Simulation summary

amorphous InGaZnO4, O atom (bonded to 1 In, 2 Ga and 1 Zn; to 3 In and 1 Ga without the defect; 1.86 Å from the defect) at an O vacancy holding one H (charge -1; as H on metal; the missing O was bonded to 3 In and 1 Ga; nearest metals Ga at 1.5 Å, Zn at 1.9 Å, Ga at 2.2 Å, Zn at 3.2 Å and Ga at 3.3 Å) by r2SCAN (remark: such values missed their lab check; a learned potential made the glass; metals trap two of the electrons, and in HSE06 such forms are almost never as stable as charge +1) → ¹⁷O quadrupolar coupling constant C_Q 4.18 MHz, ηQ 0.29